Calculated properties

[MACE-MPA-0 (machine-learned potential)] In3P2As in P-3m1: K_0 = 73 GPa
[r²SCAN] zinc-blende InN: K_0 = 140 GPa [measured: InN (wurtzite, P63mc): bulk modulus = 140 GPa (300 K, adiabatic, derived from measured elastic constants)]
[MACE-MPA-0 (machine-learned potential)] Mg2HfTiO6 in P4/mmm, #123: K_0 = 184 GPa
[GGA-PBE] MgZnSiGeO6 in R3, #146: K_0 = 165 GPa